Calculated properties

DD-PBE0 on HSE06 geometries predicts that the complex formed by W on the Hf site and a Hf vacancy (W_Hf–V_Hf) in monoclinic hafnium oxide (P21/c) (charge -3, spin 1/2, about C1 symmetry, nucleus: O with 1 W at 1.81 Å and 1 Hf at 2.06 Å, 1.81 Å from the atom with the most spin) has a ¹⁷O isotropic hyperfine coupling constant of 2.44 MHz, a ¹⁷O anisotropic HFCC A_aniso (A∥ = A_iso + 2A_aniso) of 2.67 MHz, a ¹⁷O nuclear quadrupole coupling e²Qq/h of 2.69 MHz and a net spin within the atom's Voronoi cell of 0.002 electrons. PBEsol on HSE06 geometries predicts that a W interstitial defect (W_i) in alpha-alumina (charge +2, spin 1, about S6 symmetry, nucleus: O with 4 Al at 1.81 to 1.98 Å, 4.47 Å from the atom with the most spin, mean of 6 alike) has a ¹⁷O isotropic hyperfine coupling constant of -0.42 MHz, a ¹⁷O anisotropic HFCC A_aniso (A∥ = A_iso + 2A_aniso) of -0.19 MHz, a ¹⁷O nuclear quadrupole coupling e²Qq/h of 2.05 MHz and a net spin within the atom's Voronoi cell of 0.001 electrons. r²SCAN on HSE06 geometries predicts that the complex formed by Ga on the Zr site and Ta on the Zr site (Ga_Zr–Ta_Zr) in monoclinic zirconia (P21/c) (charge -1, spin 1/2, about C1 symmetry, nucleus: O with 1 Ta at 2.03 Å and 2 Zr at 2.09 to 2.12 Å, 2.03 Å from the atom with the most spin) (remark: in a test radical the isotropic part was over 25% off the all-electron value) has a ¹⁷O isotropic hyperfine coupling constant of 0.47 MHz and a ¹⁷O anisotropic HFCC A_aniso (A∥ = A_iso + 2A_aniso) of -3.85 MHz. r²SCAN on HSE06 geometries predicts that B on Si's site next to interstitial K in alpha-quartz SiO2 (P3221) (charge +1, spin 1/2, about C1 symmetry, nucleus: O with 2 Si at 1.59 to 1.62 Å, 2.6 Å from the atom with the most spin) (remark: in a test radical the isotropic part was over 25% off the all-electron value) has a ¹⁷O isotropic hyperfine coupling constant of -3.51 MHz and a ¹⁷O anisotropic HFCC A_aniso (A∥ = A_iso + 2A_aniso) of -5.22 MHz. PBEsol on HSE06 geometries gives the complex formed by C on the O site and W on the Hf site (C_O–W_Hf) in HZO (Pc) (polar orthorhombic phase, Hf and Zr in alternate (001) planes, charge -1, spin 1/2, on the O site with 1 Hf and 2 Zr at a mean 2.11 Å, about C1 symmetry, nucleus: O with 1 W at 2.02 Å, 1 Zr at 2.15 Å and 1 Hf at 2.16 Å, 2.02 Å from the atom with the most spin) a ¹⁷O isotropic hyperfine coupling constant of 1.45 MHz, a ¹⁷O anisotropic HFCC A_aniso (A∥ = A_iso + 2A_aniso) of -4.79 MHz, a ¹⁷O nuclear quadrupole coupling e²Qq/h of 2.23 MHz and a net spin within the atom's Voronoi cell of 0.049 electrons.